Computed values

| Compound | Case | Functional | Remark | Result |
|---|---|---|---|---|
| fluorinated monoclinic HfO2(-111), with 18.3 F per nm² | C atom (bonded to H, O and 2 C) of intact adsorbed iPrOH, coverage 0.76 per nm² | r2SCAN ΔSCF on r2SCAN+rVV10 geometries | not checked against measurements; the surface is metastable, as it has a lower form; a bond of the surface opens | core-level C 1s binding-energy shift (relative to C bonded to H, O and 2 C in gaseous iPrOH) 0.61 eV; initial-state part of the C 1s shift (relative to C bonded to H, O and 2 C in gaseous iPrOH) 1.74 eV; final-state (screening) part of the C 1s shift (relative to C bonded to H, O and 2 C in gaseous iPrOH) -1.13 eV |
| (101) face of alpha-cristobalite SiO2 carrying 4.9 hydroxyls per square nanometre as single silanols | C atom (bonded to 2 H, and to O and Si of the surface) of intact adsorbed CH2, adsorption density 0.61 nm⁻² | r2SCAN ΔSCF on r2SCAN+rVV10 geometries | not checked against measurements; at best metastable, as a reacted form is lower | C 1s XPS peak shift in binding energy, referenced to C with 4 bonded H neighbours in CH4 vapour 0.48 eV; initial-state term of ΔE_B(C 1s) relative to C attached to 4 H in CH4 gas 2.19 eV; core-hole screening part of the C 1s CLS relative to C coordinated to 4 H in an isolated CH4 molecule -1.71 eV |
| Ru(0001), with a full layer of H in fcc hollows | C atom (in C4H10AlO; bonded to 3 H and C; one of 2 alike) of reacted AlMe2(OiPr) (split into C4H10AlO (on Ru) and CH4 (with H from the slab, with no bond to the surface)), coverage 0.99 per nm² | r2SCAN ΔSCF on r2SCAN+rVV10 geometries | not checked against measurements; other products may be lower; the hole is probably overscreened in this small cell | core-level C 1s binding-energy shift (relative to C bonded to 3 H and C in gaseous AlMe2(OiPr), after adding the adsorbate-free surface's work function) -0.64 eV; final-state (screening) part of the C 1s shift (relative to C bonded to 3 H and C in gaseous AlMe2(OiPr), after adding the adsorbate-free surface's work function) -1.48 eV |
| Mo(110), with half a layer of O in threefold hollows (2×1) | C atom (in CH3O; bonded to 3 H and O) of the adsorbed product of the step MeOH → OMe* + H* (MeOH dissociates at a bond to H), coverage 0.89 per nm² | RPBE ΔSCF on r2SCAN+rVV10 geometries | not checked against measurements; the product may have lower forms | core-level C 1s binding-energy shift (relative to C bonded to 3 H and O in gaseous MeOH, after adding the adsorbate-free surface's work function) -1.58 eV |
| Cl/Si(100)-(2×1) (1 ML, one Cl per dimer atom) | C atom (in C3H6O; bonded to O and 2 C, and to Si of the surface) of reacted acetone (inserted into a surface Si-Si bond), adsorption density 0.85 nm⁻² | PBEsol ΔSCF on r2SCAN+rVV10 geometries | not checked against measurements; other products may be lower | core-level C 1s binding-energy shift (relative to C bonded to O and 2 C in gaseous acetone) -2.56 eV |